PET-MAD, by classical dynamics at 300 K run on Hf2Ni (I4/mcm), temperature: 1200 finished: coefficient of linear thermal expansion (CLTE) at 300 K from MD simulations using a universal machine-learning potential = 10.0 10⁻⁶/K
PET-MAD, by classical dynamics at 300 K run on CaSnF6 (R-3), temperature: 800 finished: coefficient of linear thermal expansion (CLTE) at 300 K from MD simulations using a universal machine-learning potential = 77.0 10⁻⁶/K